Relaxed structures from a DFT study of these cases:
- F on N's site with added H near the interface of Al2O3 on GaN(0001)
- F on N's site near the interface of Al2O3 on GaN(0001)

They can include metastable forms and reference structures, such as a clean host or a free molecule. Learned potentials proposed many of the starting structures, and made any amorphous part.

A periodic cell (Al52FGa75H5N74O79, charge +3), relaxed in r2SCAN:
286
Lattice="11.4785 0 0 -0.4415 11.47 0 -0.3313 -0.3754 23.6772" pbc="T T T"
N 7.844 5.502 0.028
N 0.793 10.082 0.027
N 8.732 2.458 0.119
N 2.525 4.005 0.061
N 10.943 4.785 0.138
N 6.957 8.553 0.148
N 6.525 0.166 0.208
N 0.327 1.688 0.199
N 4.744 6.264 0.16
N 1.681 7.066 0.245
N 3.9 9.364 0.178
N 10.037 7.839 0.283
N 9.149 10.883 0.264
Ga 5.154 1.48 0.645
Ga 2.168 2.19 0.645
Ga 7.332 3.745 0.628
Ga 10.463 3.006 0.746
Ga 4.312 4.469 0.717
Ga 2.542 10.622 0.72
Ga 8.285 0.712 0.8
Ga 1.233 5.246 0.752
Ga 9.55 6.021 0.757
Ga 6.544 6.755 0.752
Ga 3.485 7.577 0.788
Ga 0.333 8.359 0.806
Ga 5.662 9.825 0.803
Ga 10.958 11.318 0.755
Ga 8.674 9.085 0.864
N 2.132 2.193 2.635
N 7.364 3.749 2.643
N 8.27 0.662 2.738
N 5.186 1.439 2.655
N 4.306 4.494 2.699
N 1.243 5.272 2.736
N 9.581 6.042 2.723
N 6.521 6.791 2.726
N 3.442 7.567 2.741
N 2.535 10.618 2.702
N 10.948 11.349 2.71
N 10.49 2.963 2.789
N 0.344 8.331 2.757
N 8.715 9.094 2.799
N 5.642 9.85 2.751
Ga 10.928 4.817 3.236
Ga 6.494 0.171 3.344
Ga 3.444 0.922 3.32
Ga 0.409 1.637 3.254
Ga 8.623 2.457 3.251
Ga 5.623 3.212 3.308
Ga 2.568 3.954 3.288
Ga 7.821 5.506 3.335
Ga 4.76 6.276 3.334
Ga 1.685 7.081 3.331
Ga 10.046 7.819 3.369
Ga 6.95 8.57 3.385
Ga 3.87 9.36 3.35
Ga 0.796 10.106 3.384
Ga 9.172 10.88 3.371
N 6.512 0.175 5.304
N 3.417 0.934 5.297
N 0.367 1.667 5.266
N 8.67 2.446 5.252
Ga 10.463 2.937 5.266
N 5.637 3.222 5.286
N 2.548 3.96 5.302
N 10.927 4.769 5.284
N 7.849 5.513 5.303
N 4.755 6.285 5.305
N 1.664 7.053 5.331
N 10.061 7.8 5.336
N 6.967 8.585 5.338
N 3.862 9.351 5.315
N 0.777 10.104 5.343
N 9.187 10.881 5.332
Ga 1.235 5.255 5.635
Ga 8.279 0.657 5.943
Ga 5.186 1.44 5.933
Ga 7.394 3.745 5.932
Ga 4.327 4.5 5.906
Ga 6.528 6.799 5.934
Ga 3.446 7.568 5.933
Ga 5.634 9.864 5.941
Ga 11.38 -0.095 5.99
Ga 2.104 2.183 5.962
Ga 9.591 6.033 5.952
Ga 0.33 8.327 5.973
Ga 8.739 9.091 5.962
Ga 2.544 10.621 5.961
H 10.85 3.013 7.213
N 8.307 0.664 7.896
N 5.182 1.448 7.886
N 2.087 2.188 7.935
N 7.444 3.739 7.887
N 4.318 4.512 7.86
N 9.617 6.028 7.914
N 6.54 6.813 7.885
N 3.434 7.563 7.891
N 0.342 8.304 7.936
N 8.774 9.09 7.917
N 5.644 9.878 7.891
N 2.533 10.614 7.917
N -0.069 -0.083 7.954
F 1.195 5.25 8.011
N 10.582 2.959 8.187
Ga 5.675 3.218 8.503
Ga 4.781 6.301 8.508
Ga 6.985 8.619 8.521
Ga 3.895 9.381 8.544
Ga 6.521 0.192 8.552
Ga 3.453 0.892 8.592
Ga 8.701 2.414 8.566
Ga 2.759 3.8 8.645
Ga 7.812 5.537 8.572
Ga 10.056 7.808 8.616
Ga 0.789 10.102 8.63
Ga 9.197 10.873 8.594
Ga 1.742 7.289 8.68
Ga 0.413 1.599 8.764
Ga 10.676 4.762 8.784
N 5.648 3.257 10.417
N 4.793 6.318 10.418
N 6.996 8.667 10.446
N 6.505 0.246 10.489
N 3.412 0.922 10.536
N 8.761 2.451 10.487
N 2.613 3.968 10.525
N 7.832 5.535 10.525
N 3.861 9.371 10.475
N 9.23 10.885 10.532
N 10.882 4.753 10.645
N 1.709 7.028 10.569
N 10.076 7.751 10.555
N 0.809 10.008 10.583
N 0.373 1.615 10.705
Ga 7.408 3.72 11.072
Ga 4.42 4.561 11.107
Ga 1.249 5.218 11.052
Ga 6.525 6.878 11.095
Ga 3.526 7.594 11.121
Ga 8.77 9.114 11.122
Ga 5.645 9.925 11.079
Ga 8.287 0.659 11.199
Ga 5.174 1.514 11.169
Ga 10.482 2.894 11.226
Ga 2.549 10.604 11.229
Ga 2.157 2.184 11.287
Ga 0.33 8.245 11.307
Ga 9.521 6.052 11.356
Ga -0.508 11.244 11.352
H 8.314 0.599 12.728
O 6.596 7.404 12.844
O 4.811 1.94 12.919
O 7.327 3.369 12.875
O 4.796 4.783 12.926
O 1.128 5.044 12.859
O 3.89 7.509 12.904
O 9.087 8.957 12.934
O 5.328 10.01 12.879
O 1.849 2.48 13.082
O 10.396 3.012 13.117
O -0.24 10.693 13.119
O 2.554 10.838 13.09
O 9.027 6.133 13.167
O 0.237 7.841 13.172
Al 8.144 7.685 13.707
Al 5.609 3.296 13.763
Al 0.507 3.619 13.843
Al 5.306 8.403 13.835
Al 8.708 2.911 13.933
Al 4.052 6.069 13.94
Al 0.861 6.389 13.985
Al 4.16 10.917 13.956
Al 10.57 9.199 14.123
Al 1.14 11.129 14.345
Al 2.832 2.402 14.583
O 8.662 1.323 14.753
O -0.271 5.222 14.837
O 2.458 6.189 14.774
O 6.971 8.64 14.868
O 5.543 0.494 15.011
O 4.134 3.589 14.997
Al 9.349 5.744 14.957
O 4.256 9.439 14.98
O 5.101 6.874 15.069
O 9.654 7.636 15.112
O 3.059 0.724 15.21
O 0.43 0.781 15.208
O 6.685 2.981 15.217
O 8.988 4.028 15.212
O 0.708 9.6 15.24
O 9.442 10.255 15.237
Al 10.153 0.512 15.395
O 1.364 3.151 15.39
Al 7.036 1.173 15.606
O 7.54 5.959 15.663
Al 7.96 9.658 15.969
Al 6.51 7.332 16.151
Al 7.46 4.235 16.303
Al 4.514 0.846 16.511
Al 2.446 6.511 16.518
O 7.253 11.111 16.579
Al 0.621 1.997 16.67
Al 4.337 3.965 16.734
Al -0.132 5.099 16.654
Al 4.083 9.177 16.673
O 10.322 1.488 16.849
O 0.747 6.576 16.832
O 2.614 8.226 16.857
Al 0.973 9.053 16.899
O 9.748 5.837 16.967
Al 9.615 7.621 17.05
O 7.967 8.282 17.098
O 6.148 1.464 17.212
O 3.796 2.368 17.266
O 5.914 4.535 17.36
O 3.208 5.207 17.423
O 5.333 8.066 17.36
O 10.756 8.914 17.447
O 0.034 3.598 17.532
O 3.985 10.768 17.471
O 8.496 3.84 17.786
Al 9.526 2.467 18.049
Al 7.13 0.386 18.098
O 1.518 1.414 18.145
O 1.55 9.847 18.473
Al 9.055 5.371 18.712
O 8.48 1.196 18.78
Al 3.264 2.31 18.953
O 9.688 7.219 19.015
Al 5.068 7.68 19.07
Al 10.272 9.328 19.124
Al 1.533 -0.027 19.207
Al 5.88 4.639 19.191
O 5.902 10.801 19.262
O -0.631 11.039 19.306
Al 0.301 3.476 19.398
O 2.13 3.678 19.394
Al 2.917 5.325 19.378
O 4.638 6.013 19.425
O 1.654 6.643 19.438
O 3.745 8.816 19.442
O 8.682 10.135 19.381
Al 4.092 10.656 19.368
O 10.55 2.211 19.506
O 10.69 4.962 19.487
O 3.39 0.601 19.609
Al 1.94 8.446 19.648
Al 9.861 0.513 19.687
O 4.796 3.267 19.655
O 7.52 5.213 19.708
Al -0.204 6.674 19.833
O 6.5 8.092 19.938
Al 7.107 9.688 19.862
O 0.107 8.51 20.086
O 1.577 -0.287 21.139
O 0.518 3.61 21.33
O 3.026 5.155 21.306
O 3.981 10.624 21.331
O 9.328 0.64 21.424
O 6.723 2.078 21.353
Al 5.226 2.933 21.52
O 5.792 4.762 21.53
O 2.034 8.636 21.473
O 3.404 2.284 21.557
O 8.948 3.86 21.591
Al 7.586 5.133 21.626
O 10.789 6.326 21.58
O 7.228 9.76 21.637
Al 3.165 0.455 21.653
O 8.016 6.918 21.728
O 4.83 7.641 21.746
O 10.024 9.265 21.741
Al 0.473 9.584 21.747
Al 2.231 3.643 21.826
Al 8.342 2.134 21.886
Al 10.594 4.523 21.899
Al 6.627 8.069 21.874
Al 4.473 5.898 21.964
Al 3.662 9.001 21.99
Al 9.621 7.534 22.128
Al 8.757 10.475 22.116
H 6.215 -0.245 22.863
H -0.046 1.305 22.854
H 1.349 6.726 22.9
N 3.09 0.503 23.64
N 5.249 2.859 23.642

A periodic cell (Al52FGa75H5N74O79, charge +1), relaxed in r2SCAN:
286
Lattice="11.4785 0 0 -0.4415 11.47 0 -0.3313 -0.3754 23.6772" pbc="T T T"
N 7.852 5.497 0.019
N 0.798 10.079 0.022
N 8.736 2.45 0.098
N 2.531 3.998 0.059
N 10.948 4.782 0.114
N 4.753 6.263 0.14
N 6.964 8.55 0.144
N 6.535 0.159 0.211
N 0.333 1.676 0.166
N 1.687 7.061 0.233
N 3.909 9.359 0.176
N 10.043 7.836 0.274
N 9.155 10.878 0.264
Ga 2.168 2.174 0.638
Ga 7.348 3.738 0.635
Ga 5.163 1.474 0.65
Ga 10.473 2.997 0.73
Ga 4.328 4.467 0.705
Ga 2.549 10.614 0.728
Ga 8.294 0.712 0.812
Ga 1.232 5.241 0.755
Ga 9.562 6.014 0.76
Ga 6.551 6.749 0.756
Ga 3.49 7.568 0.789
Ga 0.339 8.353 0.808
Ga 5.668 9.818 0.817
Ga 10.965 11.318 0.764
Ga 8.681 9.079 0.872
N 5.194 1.431 2.649
N 2.133 2.164 2.607
N 7.387 3.738 2.641
N 8.279 0.664 2.745
N 10.5 2.951 2.723
N 4.337 4.488 2.664
N 1.244 5.256 2.718
N 9.591 6.032 2.713
N 6.526 6.784 2.722
N 3.445 7.554 2.731
N 0.348 8.326 2.748
N 2.543 10.602 2.7
N 10.954 11.349 2.711
N 8.72 9.088 2.799
N 5.644 9.842 2.757
Ga 2.595 3.93 3.242
Ga 3.449 0.909 3.322
Ga 0.399 1.652 3.268
Ga 8.669 2.459 3.273
Ga 5.642 3.205 3.309
Ga 10.924 4.782 3.251
Ga 7.832 5.502 3.345
Ga 4.762 6.267 3.345
Ga 1.683 7.066 3.338
Ga 6.504 0.165 3.358
Ga 10.054 7.808 3.381
Ga 6.955 8.561 3.4
Ga 3.871 9.339 3.371
Ga 0.8 10.099 3.394
Ga 9.18 10.875 3.383
N 2.604 3.91 5.181
N 6.521 0.16 5.311
N 3.435 0.907 5.287
N 0.379 1.667 5.268
N 8.691 2.446 5.264
N 5.659 3.207 5.276
N 10.922 4.754 5.251
N 7.853 5.516 5.302
N 4.747 6.276 5.306
N 1.65 7.031 5.309
N 10.06 7.8 5.333
N 6.964 8.578 5.343
N 3.856 9.318 5.328
N 0.781 10.095 5.341
N 9.192 10.882 5.335
Ga 10.479 2.927 5.446
Ga 1.271 5.201 5.595
Ga 5.196 1.43 5.941
Ga 7.402 3.749 5.943
Ga 4.33 4.479 5.896
Ga 8.285 0.657 5.963
Ga 2.137 2.179 5.959
Ga 9.602 6.032 5.984
Ga 6.52 6.79 5.955
Ga 3.408 7.535 5.987
Ga 0.333 8.314 6.007
Ga 8.739 9.09 5.973
Ga 5.622 9.848 5.964
Ga 2.547 10.603 5.976
Ga 10.951 11.371 6.005
H 10.979 3.366 7.305
F 1.415 4.589 7.392
N 8.321 0.718 7.908
N 5.197 1.443 7.888
N 2.143 2.114 7.932
N 7.447 3.755 7.887
N 4.34 4.485 7.85
N 9.577 6.068 7.926
N 6.504 6.815 7.898
N 3.309 7.499 7.935
N 0.306 8.373 7.947
N 8.735 9.132 7.92
N 5.606 9.871 7.908
N 2.536 10.595 7.922
N -0.075 -0.045 7.957
N 10.64 3.12 8.232
Ga 5.686 3.219 8.504
Ga 4.725 6.297 8.505
Ga 6.959 8.621 8.523
Ga 6.531 0.197 8.554
Ga 3.47 0.862 8.597
Ga 8.777 2.505 8.552
Ga 2.744 3.79 8.607
Ga 7.832 5.551 8.576
Ga 10.033 7.848 8.601
Ga 3.829 9.305 8.554
Ga 0.786 10.105 8.633
Ga 9.197 10.908 8.592
Ga 0.41 1.665 8.721
Ga 1.478 6.983 8.705
Ga 11.021 5.1 8.82
N 5.645 3.269 10.425
N 4.771 6.334 10.424
N 6.505 0.259 10.496
N 3.416 0.932 10.548
N 8.759 2.474 10.48
N 2.597 3.983 10.511
N 7.812 5.557 10.535
N 6.987 8.68 10.45
N 3.86 9.387 10.488
N 9.222 10.908 10.535
N 10.063 7.782 10.561
N 0.799 10.046 10.594
N 0.36 1.649 10.686
N 10.85 4.795 10.748
N 1.706 7.089 10.694
Ga 7.408 3.739 11.066
Ga 4.398 4.574 11.092
Ga 1.236 5.261 11.062
Ga 6.503 6.889 11.084
Ga 3.495 7.613 11.13
Ga 8.764 9.134 11.114
Ga 5.635 9.937 11.068
Ga 8.289 0.692 11.183
Ga 5.17 1.528 11.171
Ga 10.479 2.953 11.195
Ga 2.543 10.617 11.226
Ga 2.143 2.206 11.26
Ga 0.326 8.276 11.317
Ga -0.512 11.283 11.335
Ga 9.508 6.067 11.355
H 8.316 0.645 12.716
O 6.584 7.416 12.842
O 4.823 1.946 12.935
O 7.332 3.386 12.883
O 4.781 4.79 12.926
O 1.185 5.026 12.893
O 3.901 7.521 12.92
O 9.07 8.986 12.942
O 5.34 10.013 12.883
O 1.849 2.458 13.082
O 10.405 2.993 13.127
O -0.248 10.713 13.118
O 2.559 10.852 13.104
O 8.996 6.158 13.181
O 0.202 7.862 13.212
Al 8.13 7.705 13.691
Al 5.612 3.317 13.753
Al 0.514 3.608 13.822
Al 5.3 8.397 13.824
Al 8.729 2.915 13.914
Al 4.035 6.076 13.943
Al 4.173 10.907 13.944
Al 0.857 6.391 13.966
Al 10.566 9.21 14.108
Al 1.136 11.157 14.326
Al 2.832 2.421 14.578
O 8.65 1.339 14.766
O -0.292 5.248 14.832
O 2.442 6.225 14.794
Al 9.332 5.757 14.945
O 6.965 8.638 14.877
O 5.529 0.487 15.019
O 4.122 3.613 15.002
O 4.252 9.434 14.982
O 5.096 6.864 15.081
O 9.642 7.647 15.131
O 0.416 0.805 15.187
O 3.037 0.757 15.239
O 6.656 2.99 15.232
O 8.979 4.033 15.208
O 9.442 10.259 15.243
O 0.716 9.648 15.254
Al 10.143 0.515 15.38
O 1.353 3.169 15.396
Al 7.02 1.184 15.602
O 7.532 5.956 15.687
Al 7.959 9.656 15.97
Al 6.502 7.33 16.149
Al 7.459 4.232 16.306
Al 4.497 0.849 16.507
Al 2.422 6.504 16.538
Al -0.158 5.067 16.636
O 7.244 11.11 16.574
Al 0.615 1.982 16.655
Al 4.347 3.974 16.734
Al 4.069 9.168 16.669
O 10.322 1.441 16.862
O 0.747 6.494 16.922
O 2.585 8.229 16.87
Al 0.98 9.121 16.906
O 9.736 5.837 16.978
Al 9.619 7.624 17.039
O 7.968 8.29 17.111
O 6.137 1.459 17.217
O 3.801 2.379 17.275
O 5.92 4.532 17.379
O 3.232 5.22 17.434
O 5.324 8.066 17.362
O -0.027 3.561 17.526
O 10.773 8.909 17.452
O 3.974 10.763 17.466
O 8.499 3.83 17.788
Al 9.553 2.469 18.04
Al 7.135 0.388 18.091
O 1.509 1.411 18.139
O 1.562 9.871 18.487
Al 9.059 5.369 18.705
O 8.483 1.202 18.774
Al 3.277 2.32 18.959
O 9.698 7.231 19.023
Al 5.071 7.682 19.072
Al 10.269 9.31 19.13
Al 1.528 -0.014 19.218
Al 5.887 4.641 19.204
O 5.902 10.802 19.255
O -0.631 11.027 19.315
Al 0.302 3.469 19.394
O 2.125 3.682 19.366
Al 2.924 5.324 19.375
O 4.646 6.018 19.442
O 3.749 8.818 19.435
O 8.68 10.133 19.365
Al 4.09 10.658 19.358
O 10.556 2.2 19.516
O 10.696 4.96 19.481
O 1.675 6.647 19.464
O 3.393 0.609 19.606
Al 1.948 8.451 19.649
Al 9.857 0.504 19.677
O 4.795 3.273 19.663
O 7.53 5.218 19.707
Al -0.189 6.672 19.819
O 6.505 8.093 19.934
Al 7.108 9.69 19.856
O 0.121 8.51 20.084
O 1.579 -0.277 21.141
O 6.728 2.076 21.327
O 0.529 3.612 21.318
O 3.036 5.141 21.3
O 3.987 10.626 21.322
O 9.324 0.631 21.414
O 3.403 2.283 21.55
Al 5.234 2.93 21.529
O 5.803 4.761 21.518
O 2.044 8.65 21.471
O 8.954 3.856 21.577
Al 7.597 5.133 21.632
O 10.796 6.326 21.566
O 7.232 9.761 21.631
Al 3.172 0.455 21.657
O 8.022 6.92 21.722
O 4.836 7.646 21.736
O 10.025 9.265 21.727
Al 0.479 9.588 21.749
Al 2.234 3.64 21.839
Al 8.343 2.129 21.876
Al 10.601 4.523 21.89
Al 4.481 5.899 21.95
Al 6.633 8.07 21.877
Al 3.671 9.006 21.995
Al 9.629 7.531 22.123
Al 8.76 10.474 22.121
H -0.037 1.278 22.821
H 6.23 -0.255 22.867
H 1.353 6.721 22.889
N 3.102 0.494 23.631
N 5.263 2.851 23.625

A periodic cell (Al52FGa75H5N74O79, charge +2, net moment 1 μB), relaxed in r2SCAN:
286
Lattice="11.4785 0 0 -0.4415 11.47 0 -0.3313 -0.3754 23.6772" pbc="T T T"
N 7.86 5.493 0.035
N 0.798 10.08 0.029
N 8.739 2.453 0.104
N 2.527 4.002 0.072
N 10.953 4.782 0.126
N 6.965 8.548 0.148
N 6.54 0.165 0.218
N 0.337 1.68 0.175
N 4.754 6.259 0.16
N 3.908 9.359 0.178
N 1.686 7.054 0.254
N 10.043 7.827 0.289
N 9.156 10.883 0.274
Ga 5.163 1.477 0.652
Ga 2.164 2.183 0.664
Ga 10.475 2.999 0.744
Ga 7.354 3.734 0.654
Ga 4.321 4.462 0.723
Ga 2.549 10.618 0.724
Ga 8.299 0.723 0.826
Ga 1.226 5.234 0.785
Ga 9.571 6.001 0.786
Ga 6.558 6.746 0.759
Ga 3.49 7.569 0.794
Ga 0.34 8.353 0.811
Ga 5.671 9.823 0.809
Ga 10.967 11.326 0.772
Ga 8.683 9.081 0.872
N 2.122 2.182 2.643
N 5.192 1.434 2.654
N 10.505 2.956 2.712
N 7.399 3.727 2.663
N 4.323 4.484 2.696
N 6.534 6.781 2.729
N 3.45 7.558 2.74
N 2.545 10.611 2.699
N 10.956 11.358 2.72
N 8.289 0.679 2.759
N 1.233 5.253 2.757
N 9.611 6.01 2.75
N 0.351 8.326 2.755
N 8.726 9.083 2.803
N 5.653 9.849 2.753
Ga 6.512 0.176 3.346
Ga 3.444 0.921 3.316
Ga 0.368 1.673 3.308
Ga 8.715 2.47 3.327
Ga 5.65 3.204 3.31
Ga 2.578 3.943 3.292
Ga 10.925 4.736 3.336
Ga 7.838 5.493 3.346
Ga 4.769 6.266 3.336
Ga 1.685 7.064 3.334
Ga 3.878 9.353 3.349
Ga 10.057 7.799 3.372
Ga 6.958 8.563 3.388
Ga 0.801 10.106 3.377
Ga 9.181 10.878 3.374
N 6.522 0.172 5.305
N 3.434 0.921 5.29
N 0.371 1.656 5.273
N 8.725 2.454 5.291
N 5.655 3.213 5.284
N 2.573 3.945 5.28
N 7.855 5.51 5.313
N 4.76 6.278 5.306
N 1.674 7.049 5.311
N 10.063 7.794 5.338
N 6.967 8.579 5.339
N 3.873 9.346 5.311
N 0.791 10.086 5.333
N 9.188 10.875 5.333
N 10.941 4.721 5.355
Ga 1.259 5.243 5.669
Ga 8.286 0.668 5.943
Ga 5.196 1.436 5.929
Ga 2.111 2.171 5.936
Ga 10.5 2.889 5.852
Ga 7.414 3.732 5.933
Ga 4.34 4.487 5.903
Ga 6.532 6.792 5.939
Ga 3.447 7.564 5.928
Ga 5.64 9.865 5.94
Ga 9.607 6.019 5.958
Ga 0.34 8.311 5.956
Ga 8.74 9.09 5.952
Ga 2.551 10.614 5.952
Ga -0.524 11.359 5.967
F 1.68 5.338 7.713
N 10.529 2.742 7.83
N 8.297 0.686 7.905
N 5.18 1.448 7.885
N 2.09 2.189 7.917
N 7.44 3.751 7.897
N 4.36 4.497 7.86
N 9.513 6.103 7.923
N 6.514 6.828 7.89
N 3.44 7.591 7.89
N 0.333 8.285 7.927
N 8.739 9.123 7.91
N 5.639 9.893 7.892
N 2.531 10.615 7.91
N -0.511 11.325 7.934
H 11.062 3.62 7.951
Ga 5.68 3.213 8.505
Ga 4.763 6.302 8.496
Ga 6.963 8.627 8.52
Ga 3.894 9.387 8.537
Ga 6.52 0.204 8.554
Ga 3.446 0.898 8.576
Ga 8.72 2.453 8.551
Ga 2.756 3.823 8.6
Ga 7.773 5.544 8.586
Ga 1.741 7.249 8.648
Ga 10.02 7.878 8.599
Ga 0.795 10.078 8.614
Ga 9.182 10.893 8.579
Ga 0.388 1.566 8.657
Ga 10.789 5.192 8.93
N 5.629 3.254 10.429
N 4.766 6.323 10.414
N 6.975 8.677 10.449
N 6.484 0.257 10.5
N 3.396 0.922 10.526
N 8.744 2.462 10.475
N 2.592 3.976 10.495
N 7.79 5.547 10.545
N 3.849 9.376 10.472
N 9.212 10.891 10.524
N 0.34 1.628 10.628
N 1.691 7.024 10.56
N 10.052 7.752 10.551
N 0.795 10.005 10.572
N 10.811 4.774 10.762
Ga 7.389 3.722 11.069
Ga 4.397 4.564 11.096
Ga 1.234 5.213 11.057
Ga 6.487 6.892 11.096
Ga 3.503 7.6 11.113
Ga 8.748 9.126 11.118
Ga 5.623 9.937 11.086
Ga 8.272 0.671 11.186
Ga 5.144 1.519 11.178
Ga 2.12 2.189 11.222
Ga 10.459 2.892 11.204
Ga 2.533 10.605 11.214
Ga 0.315 8.242 11.292
Ga -0.522 11.25 11.321
Ga 9.455 6.075 11.404
H 8.319 0.621 12.717
O 6.562 7.43 12.846
O 4.761 1.953 12.942
O 7.318 3.356 12.875
O 4.79 4.792 12.92
O 1.165 5.029 12.87
O 3.867 7.52 12.902
O 9.065 8.956 12.932
O 5.295 10.033 12.887
O 1.835 2.451 13.033
O 10.401 2.989 13.114
O -0.26 10.689 13.099
O 2.53 10.825 13.076
O 8.971 6.148 13.2
O 0.215 7.823 13.16
Al 8.107 7.703 13.714
Al 5.606 3.305 13.764
Al 0.521 3.595 13.823
Al 5.273 8.427 13.835
Al 8.714 2.912 13.925
Al 4.044 6.079 13.932
Al 0.861 6.38 13.978
Al 4.122 10.948 13.975
Al 10.552 9.19 14.115
Al 1.124 11.108 14.318
Al 2.872 2.378 14.503
O 8.665 1.33 14.756
O -0.275 5.224 14.833
O 2.454 6.199 14.775
O 6.953 8.655 14.876
O 5.56 0.495 15.015
O 4.135 3.59 14.989
Al 9.335 5.758 14.971
O 4.232 9.456 14.988
O 5.085 6.889 15.07
O 9.642 7.65 15.119
O 3.095 0.704 15.17
O 0.443 0.763 15.203
O 6.677 2.985 15.221
O 8.972 4.04 15.2
O 0.695 9.582 15.225
O 9.436 10.262 15.229
O 1.398 3.121 15.348
Al 10.161 0.516 15.386
Al 7.045 1.181 15.61
O 7.524 5.967 15.683
Al 7.958 9.665 15.971
Al 6.495 7.343 16.154
Al 7.45 4.238 16.303
Al 4.528 0.853 16.513
Al 2.447 6.519 16.515
Al 0.647 2.002 16.649
Al -0.131 5.119 16.65
O 7.26 11.118 16.585
Al 4.327 3.965 16.726
Al 4.077 9.188 16.682
O 10.338 1.508 16.828
O 0.742 6.605 16.824
O 2.614 8.232 16.858
Al 0.962 9.035 16.889
O 9.743 5.846 16.957
Al 9.604 7.63 17.057
O 7.957 8.292 17.102
O 6.159 1.47 17.219
O 3.802 2.365 17.266
O 5.906 4.528 17.363
O 3.204 5.212 17.415
O 5.326 8.075 17.365
O 10.745 8.926 17.445
O 0.072 3.611 17.505
O 3.992 10.778 17.478
O 8.503 3.841 17.776
Al 9.533 2.467 18.036
Al 7.137 0.388 18.103
O 1.525 1.407 18.129
O 1.544 9.844 18.463
Al 9.055 5.372 18.708
O 8.494 1.199 18.772
Al 3.279 2.313 18.957
O 9.684 7.22 19.007
Al 5.068 7.684 19.077
Al 10.277 9.338 19.126
Al 1.541 -0.026 19.199
Al 5.881 4.638 19.195
O 5.91 10.805 19.268
O -0.626 11.047 19.306
Al 0.314 3.487 19.382
O 2.14 3.679 19.375
O 10.703 4.971 19.449
Al 2.92 5.326 19.379
O 4.639 6.014 19.419
O 1.658 6.646 19.433
O 3.745 8.822 19.438
O 8.686 10.139 19.373
Al 4.099 10.661 19.378
O 10.564 2.22 19.487
O 3.393 0.603 19.608
Al 1.94 8.45 19.645
Al 9.869 0.522 19.688
O 4.8 3.266 19.659
O 7.524 5.211 19.704
Al -0.205 6.677 19.826
O 6.503 8.095 19.938
Al 7.116 9.689 19.867
O 0.107 8.51 20.081
O 1.582 -0.29 21.136
O 6.729 2.079 21.335
O 0.528 3.625 21.313
O 3.032 5.152 21.305
O 3.983 10.624 21.331
O 9.333 0.639 21.418
Al 5.235 2.932 21.533
O 5.799 4.764 21.526
O 2.037 8.637 21.469
O 3.405 2.286 21.557
O 8.958 3.858 21.579
Al 7.596 5.129 21.637
O 10.784 6.321 21.565
O 7.238 9.759 21.639
Al 3.165 0.456 21.665
O 8.019 6.916 21.726
O 4.833 7.64 21.739
O 10.025 9.262 21.742
Al 2.232 3.645 21.845
Al 0.477 9.585 21.757
Al 8.343 2.133 21.889
Al 10.603 4.52 21.912
Al 6.632 8.068 21.881
Al 4.478 5.895 21.971
Al 3.665 8.999 21.995
Al 9.623 7.527 22.137
Al 8.763 10.478 22.129
H -0.023 1.283 22.831
H 6.242 -0.242 22.874
H 1.351 6.699 22.909
N 3.097 0.502 23.642
N 5.264 2.856 23.642
